Computed values

| formula | case | functional | remark | result |
|---|---|---|---|---|
| pair of neutral Ne and Ir atoms in vacuum | for the lowest state found, signed by the polarity of the iridium end | scalar-relativistic r2SCAN | - | electric dipole moment at an internuclear distance of 0.6 Å -0.52 D; electric dipole moment at an internuclear distance of 0.7 Å -1.00 D; electric dipole moment at an internuclear distance of 0.8 Å -2.58 D; electric dipole moment at an internuclear distance of 0.9 Å -3.53 D; electric dipole moment at an internuclear distance of 1 Å -4.36 D; electric dipole moment at an internuclear distance of 1.1 Å -4.03 D |
| gas-phase dissociation Ni(CO)3(NMe3)⁺ → Ni(CO)3 + NMe3⁺ | - | ωB97M-V//ωB97X-D3(BJ) | not checked against measurements; the double hybrid and the other functionals disagree | ΔE$_{diss}$(0 K) 1.86 eV |
| the gas-phase reaction ZrCl3(NC4H8) → ZrCl3 + NC4H8 | NC4H8: pyrrolidino | ωB97M(2)//PBE0-D3(BJ) | not checked against measurements | bond dissociation energy at 298 K (as an enthalpy) 377.0 kJ mol⁻¹ |
| NO/Mo(111) | cell cross-section 1.2 nm^2 | RPBE//rev-vdW-DF2 | the surface itself rearranges; at best metastable in rev-vdW-DF2 | ΔE$_{ads}$ per adsorbate (mean, 11.6 nm^-2, negative = exothermic) -2.10 eV; ΔE$_{ads}$ per adsorbate (mean, 15.0 nm^-2, negative = exothermic) -1.87 eV |
| orthorhombic (Pca2_1) Hf$_{0.5}$Zr$_{0.5}$O$_2$(001) ferroelectric capacitor with Mo(110) electrodes at zero bias | 8 cation planes thick, ordered alloy, bcc Mo strained to fit the film, abrupt single-domain model, polarization counted from cubic fluorite, with 1/2 O removed and 1/2 F added for each outermost cation at its top interface, polarized toward the top interface | LDA on r2SCAN+rVV10 geometries | not checked against measurements | Φ$_n$(top interface) − Φ$_n$(stoichiometric top interface) 0.09 eV |
| bare (0001) surface of α-Al$_2$O$_3$ | I atom (in HfI3; bonded to Hf, and to Al of the surface; one of 3 alike) of reacted HfI4 (split into HfI3 (on Al and O) and I (on Al)), areal coverage of 0.73 per square nanometer | PBEsol ΔSCF on r2SCAN+rVV10 geometries | its lab check passed, but had no case like this; other products may be lower | I 3d5/2 core-level binding energy (CLBE, from the surface's pre-adsorption vacuum level, aligned to one measured peak) 625.68 eV |
| Sn(NMe2)4 adsorbed on Si0.5Ge0.5(100)-(2×1), with one H on each dimer atom | coverage 0.82 per nm², reacted: split into SnC6H18N3 (on Ge) and C2H6N (on Si), 1 Sn-N bond opened | RPBE-D3//r2SCAN+rVV10 | not checked against measurements; one random arrangement of the alloy; other products may be lower | reactive adsorption energy from the gas (negative if exothermic) -1.32 eV |
| gas-phase protolysis Ir(acac)(CO)2 + HCl → IrCl(CO)2 + Hacac | Hacac: acetylacetone (enol), acac: acetylacetonate | transition-state theory with Eckart tunneling on PW6B95-D3(BJ)//ωB97X-D3(BJ) | the same calculation in ωB97M-V missed its lab check on rates | log₁₀ of the second-order rate constant (cm³ molecule⁻¹ s⁻¹) in the infinite-pressure limit at 100 °C -23.8; log₁₀ of the second-order rate constant (cm³ molecule⁻¹ s⁻¹) in the infinite-pressure limit at 200 °C -21.5; log₁₀ of the second-order rate constant (cm³ molecule⁻¹ s⁻¹) in the infinite-pressure limit at 300 °C -20.0; log₁₀ of the second-order rate constant (cm³ molecule⁻¹ s⁻¹) in the infinite-pressure limit at 400 °C -18.9 |
| amorphous gallium zinc oxide with an atomic Ga:Zn ratio of 1:5 | Ga atom (neighbours O at 1.82, 1.83 and 1.86 Å; H at 1.62 Å; nearest metal Zn at 3.09 Å; 1.39 Å from the defect) at an O vacancy holding two H (charge +2; as one H on metal and a hydroxyl; the missing O was bonded to 2 Ga and 1 Zn; nearest metals Ga at 1.4 Å, Zn at 1.9 Å, Ga at 2.3 Å, Zn at 3.6 Å and Zn at 3.6 Å) | LAK ΔSCF on r2SCAN geometries | not checked against measurements; a learned potential made the glass; includes a lasting rearrangement of the glass; without the cell's charged background, about 0.2 eV higher per unit of positive charge | Ga 2p chemical shift in binding energy, referenced to the average of all Ga sites in the defect-free film 0.23 eV |
| bixbyite Y$_2$O$_3$ | substitutional Ti on the Y site, 8a site, 6-fold coordinated by O, average neighbour distance 2.28 Å, with elemental reservoirs | HSE06 | a hybrid suits this metal reservoir poorly; not checked against measurements | formation energy (E$_F$ = E$_g$/2) 1.29 eV; stable charge state q at midgap E$_F$ 1 e; E$_f$(q = +1, E$_F$ = E$_{VBM}$) -1.53 eV; E$_f$(q = 0, E$_F$ = E$_{VBM}$) 2.12 eV; E$_f$(q = -1, E$_F$ = E$_{VBM}$) 7.36 eV |
| SiH4 adsorbed on fluorinated hexagonal La2O3(0001), with 15.0 F per nm² | undissociated, 0.83 molecules/nm² | ωB97M-V//r2SCAN+rVV10 | not checked against measurements; one of several forms of this termination; the surface is metastable, as it has a lower form | E$_{ad}$ (negative values indicate attraction to the surface) -0.33 eV |
| the gas-phase reaction Mo(CF3)F5 → MoF5 + CF3 | - | ωB97M-V//PBE0-D3(BJ) | - | bond dissociation energy at 298 K (as an enthalpy) 82.0 kJ mol⁻¹; free energy change ΔG for the reaction at 298 K, 1 bar 22 kJ mol⁻¹; free energy change ΔG for the reaction at 500 K, 1 bar -18 kJ mol⁻¹; free energy change ΔG for the reaction at 700 K, 1 bar -57 kJ mol⁻¹ |